Simulation summary

formula	space group	system	theory	result
La10Ge3As3	P31m	-	HISS	density of electronic states g(E) within roughly 0.4 eV on either side of the Fermi level 0.709 states/eV per atom
CaAu2SiGe	Fmm2	-	r2SCAN	density of electronic states g(E) within roughly 0.4 eV on either side of the Fermi level 0.281 states/eV per atom
Ti3Ta2Al2C3	R3m	neutral C vacancy (V_{C}) (site 3 of 3), 40-atom cell	HSE06	density of electronic states g(E) within roughly 0.4 eV on either side of the Fermi level 0.324 states/eV per atom
PdNi4Cu3	P2/c	-	PBEsol	density of electronic states g(E) within roughly 0.4 eV on either side of the Fermi level 1.230 states/eV per atom; spin polarization near E_F -42.90 %; max. atomic spin moment m_s 0.477 μ_B
CuCo3Ni2S8	R3m	-	HSE06	density of electronic states g(E) within roughly 0.4 eV on either side of the Fermi level 0.324 states/eV per atom
Fe13Ge3	Pm-3m	As substitutional on Ge (As_{Ge}), 1 in 6	PBEsol	density of electronic states g(E) within roughly 0.4 eV on either side of the Fermi level 0.959 states/eV per atom; spin polarization near E_F 1.75 %; max. atomic spin moment m_s 2.500 μ_B
BaLaRu2Ge2	P4mm	neutral Ge vacancy (V_{Ge}) (site 2 of 2), 24-atom cell	LAK	density of electronic states g(E) within roughly 0.4 eV on either side of the Fermi level 0.637 states/eV per atom
TaTi5O12	C2/m	-	WC	density of electronic states g(E) within roughly 0.4 eV on either side of the Fermi level 0.461 states/eV per atom